DFT results

## La2Pd2Au3 [C2/m], (001) surface, 6.7 Å film
DFT (r2SCAN) results
average distance from each atom to its closest neighbor: 2.866 Å
separation of the film's two opposite outermost atomic planes: 5.743 Å
shortest interatomic distance: 2.788 Å